DFT results

La2Ir4ZnGe3 (space group P-4m2), neutral La vacancy, 30-atom cell; vdW-DF-C09; DOS near EF (about ±0.4 eV) 0.502 states/eV per atom
AuCu5 (space group P-62m), (10-10) surface, 11.7 Å film; r2SCAN meta-GGA; surface energy per unit area 1.60 J/m2
Sb2Te3, isolated sheet; EV93; E_vac − E_CBM 3.77 eV
monoclinic In2Ge2O7, germanium-site manganese, on 1 of 6 sublattice sites; r2SCAN meta-GGA; substitutional energy 0.68 eV
MgHfPtPd (space group F-43m); PET-OMat-S (machine-learned potential); min. optical phonon freq. at Γ (imag. as negative) 79.32 cm⁻¹
Ca2LaSe3 (space group P-3m1), neutral interstitial boron atom, relative to the pure elements, supercell of 24 atoms; SOGGA (remark: doubtful: it includes the strain energy of another functional's geometry); ΔEf 3.06 eV
Ga2Al2NP3 (space group R3m); DFT (PBEsol) (remark: without LO-TO splitting); maximum zone-center phonon frequency (no LO-TO splitting) 669 cm⁻¹
Ba2Cd (space group I4/mmm), (110)-oriented surface, film thickness 8.9 Å; r2SCAN meta-GGA; surface energy per unit area 0.39 J/m2
MgZr3N (space group Cmcm), zirconium-site tantalum (15-fold site), on 1 of 18 sublattice sites; HSE06 hybrid DFT; DOS near EF (about ±0.4 eV) 0.443 states/eV per atom
BaPd2Au (space group R-3m), (11-20)-oriented surface, film thickness 9.2 Å; r²SCAN+SOC; DOS near EF (about ±0.2 eV) 0.359 states/eV per atom
Sc4C2SbTe (space group P-6m2), (11-20) surface, 3.4 Å film; TM; work function Φ 3.16 eV
Ba6PdAg5 (space group C2/m), neutral palladium on the silver site (next to 8 Ba), relative to the pure elements, supercell of 36 atoms; DFT (PBEsol); ΔEf -0.58 eV